amorphous Ga-Zn-O with Ga:Zn = 1:5, O atom (bonded to 4 Zn; 2.88 Å from the defect) at an O vacancy with one H 2.4 Å away (charge -1; as H on metal; the missing O was bonded to 4 Zn; the metals nearest to the vacant site are Zn at 1.6 Å, Zn at 1.6 Å, Zn at 1.8 Å, Zn at 2.3 Å and Zn at 3.2 Å) by r²SCAN (remark: such values missed their lab check; a learned potential made the glass; the structure isn't a minimum in HSE06; it may ionize in a larger cell; metals trap two of the electrons, and in HSE06 such forms are almost never as stable as charge +1) → quadrupole coupling C_Q of ¹⁷O -2.07 MHz, field-gradient asymmetry η 0.76
non-crystalline In–Ga–Zn oxide with [In]:[Ga]:[Zn] = 2:3:1, O atom (bonded to 2 In and 2 Ga at 1.84 to 2.29 Å), pristine structure from quench run 6 by LAK on r2SCAN geometries (remark: such values missed their lab check; a learned potential made the glass) → quadrupole coupling C_Q of ¹⁷O 3.71 MHz
non-crystalline In–Ga–Zn oxide with [In]:[Ga]:[Zn] = 5:1:3, O atom (bonded to 4 In; 3.09 Å from the defect) at an O vacancy (charge +2; the missing O was bonded to 3 In and 1 Zn; nearest metals Zn at 2.2 Å, In at 2.4 Å, In at 2.5 Å, In at 2.6 Å and In at 3.0 Å) by r²SCAN (remark: such values missed their lab check; a learned potential made the glass) → quadrupole coupling C_Q of ¹⁷O 1.23 MHz, field-gradient asymmetry η 0.04
Ga2O3 in the amorphous phase, O atom (bonded to 3 Ga at 1.87 to 2.02 Å), pristine structure from quench run 5 by r2SCAN with semicore states (remark: such values missed their lab check; a learned potential made the glass; the sign means little, as η is near 1) → quadrupole coupling C_Q of ¹⁷O -3.04 MHz
amorphous In-Zn-O with In:Zn = 2:1, O atom (bonded to 3 In and 1 Zn; 2.69 Å from the defect) at an O vacancy holding one H (charge +1; as H on metal; the missing O was bonded to 2 In and 2 Zn; nearest metals Zn at 1.8 Å, Zn at 2.0 Å, In at 2.1 Å, In at 3.0 Å and In at 3.7 Å) by r²SCAN (remark: such values missed their lab check; a learned potential made the glass; includes a lasting rearrangement of the glass) → quadrupole coupling C_Q of ¹⁷O -1.64 MHz, field-gradient asymmetry η 0.21
amorphous In-Ga-O with In:Ga = 3:1, O atom (bonded to 4 In at 2.12 to 2.52 Å), pristine structure from quench run 8 by r2SCAN with semicore states (remark: such values missed their lab check; a learned potential made the glass) → quadrupole coupling C_Q of ¹⁷O 2.10 MHz
non-crystalline In–Ga–Zn oxide with [In]:[Ga]:[Zn] = 1:3:6, O atom (bonded to 2 Ga and 1 Zn at 1.83 to 1.94 Å), pristine structure from quench run 7 by r2SCAN with semicore states (remark: such values missed their lab check; a learned potential made the glass) → quadrupole coupling C_Q of ¹⁷O 5.67 MHz
amorphous Ga-Zn oxide (Ga:Zn = 2:1), O atom (bonded to 2 Ga and 1 Zn; 2.87 Å from the defect) at an O vacancy with one H 2.8 Å away (charge -1; as H on metal; the missing O was bonded to 2 Ga and 1 Zn; the metals nearest to the vacant site are Ga at 1.5 Å, Ga at 1.5 Å, Zn at 2.6 Å, Ga at 3.5 Å and Zn at 3.5 Å) by HSE06 on r2SCAN geometries (remark: such values missed their lab check; a learned potential made the glass; metals trap two of the electrons) → quadrupole coupling C_Q of ¹⁷O 5.18 MHz
amorphous In-Zn-O with In:Zn = 5:1, O atom (bonded to 3 In; 2.53 Å from the defect) at interstitial H (charge -1; as a hydroxyl; nearest metals In at 2.5 Å, In at 2.6 Å, In at 2.6 Å, In at 2.8 Å and In at 2.9 Å) by LAK on r2SCAN geometries (remark: such values missed their lab check; a learned potential made the glass; it may ionize in a larger cell; metals trap two of the electrons, and in HSE06 such forms are almost never as stable as charge +1) → quadrupole coupling C_Q of ¹⁷O 4.03 MHz
amorphous In-Ga oxide (In:Ga = 2:1), O atom (bonded to 3 In and 1 Ga; 3.68 Å from the defect) at interstitial H (charge -1; as a hydroxyl; nearest metals Ga at 2.4 Å, In at 2.5 Å, In at 2.7 Å, In at 2.9 Å and In at 3.0 Å) by HSE06 on r2SCAN geometries (remark: such values missed their lab check; a learned potential made the glass; the structure isn't a minimum in HSE06; it may ionize in a larger cell; metals trap two of the electrons, and in HSE06 such forms are almost never as stable as charge +1) → quadrupole coupling C_Q of ¹⁷O 2.14 MHz
amorphous In-Zn-O with In:Zn = 1:3, O atom (bonded to 1 In and 3 Zn; 3.44 Å from the defect) at an O vacancy holding one H (charge +1; as H on metal; the missing O was bonded to 4 Zn; nearest metals Zn at 1.9 Å, Zn at 2.0 Å, Zn at 2.0 Å, Zn at 3.0 Å and Zn at 3.5 Å) by r²SCAN (remark: such values missed their lab check; a learned potential made the glass) → quadrupole coupling C_Q of ¹⁷O 1.54 MHz, field-gradient asymmetry η 0.53
non-crystalline In–Ga–Zn oxide with [In]:[Ga]:[Zn] = 10:1:1, O atom (bonded to 4 In; 2.82 Å from the defect) at interstitial H (charge +1; as a hydroxyl; nearest metals In at 2.5 Å, In at 2.6 Å, In at 2.6 Å, In at 2.7 Å and In at 3.2 Å) by HSE06 on r2SCAN geometries (remark: such values missed their lab check; a learned potential made the glass) → quadrupole coupling C_Q of ¹⁷O 1.94 MHz
non-crystalline In–Ga–Zn oxide with [In]:[Ga]:[Zn] = 1:3:2, O atom (bonded to 1 Ga and 2 Zn; 2.77 Å from the defect) at an O vacancy holding two H (charge 0; as two H on metals; the missing O was bonded to 2 Ga and 2 Zn; nearest metals Zn at 1.9 Å, Ga at 2.0 Å, Ga at 2.1 Å, Zn at 2.4 Å and Zn at 3.4 Å) by LAK on r2SCAN geometries (remark: such values missed their lab check; a learned potential made the glass) → quadrupole coupling C_Q of ¹⁷O 3.93 MHz
amorphous Ga-Zn-O with Ga:Zn = 1:1, O atom (bonded to 4 Zn; 3.22 Å from the defect) at an O vacancy holding one H (charge -1; as H on metal; the missing O was bonded to 2 Ga and 2 Zn; nearest metals Ga at 1.1 Å, Ga at 1.7 Å, Zn at 2.3 Å, Zn at 2.4 Å and Zn at 3.5 Å) by LAK on r2SCAN geometries (remark: such values missed their lab check; a learned potential made the glass; metals trap two of the electrons) → quadrupole coupling C_Q of ¹⁷O -1.38 MHz
non-crystalline In–Ga–Zn oxide with [In]:[Ga]:[Zn] = 1:4:1, O atom (bonded to 3 Ga; 2.91 Å from the defect) at an O vacancy holding one H (charge +1; as H on metal; the missing O was bonded to 1 In, 2 Ga and 1 Zn; nearest metals Ga at 1.8 Å, Zn at 2.1 Å, Ga at 2.3 Å, In at 2.4 Å and Ga at 3.5 Å) by HSE06 on r2SCAN geometries (remark: such values missed their lab check; a learned potential made the glass) → quadrupole coupling C_Q of ¹⁷O 6.61 MHz
amorphous InGaZnO4 cooled from the melt at 3 K/ps, O atom (bonded to 2 In, 1 Ga and 1 Zn at 1.92 to 2.52 Å), pristine structure from quench run 6 by LAK on r2SCAN geometries (remark: such values missed their lab check; a learned potential made the glass) → quadrupole coupling C_Q of ¹⁷O -2.35 MHz